Calculated properties

Formula  Case  Functional  Remark  Result
(Zn, W) co-doped layered hexagonal AlN with 12.5% Zn and 4.17% W on the cation sites, layers held flat  fully relaxed, single Al40Zn6W2N48 SQS  r²SCAN+rVV10  not checked against measurements  energy above the wurtzite phase 189.4 meV per formula unit
clean (111) face of Y2O3 in the bixbyite structure  etch step *OH + *OH → *O + H2O(g) (H2O forming from OH and a neighbouring OH; once the site has reacted with 2 HBr), computational cell spanning 1.94 nm² in the surface plane  HSE06-D3(BJ)//r²SCAN+rVV10  the saddle may be that of another motion  calculated E_gap (thin slab, incl. surface states, TS) 4.36 eV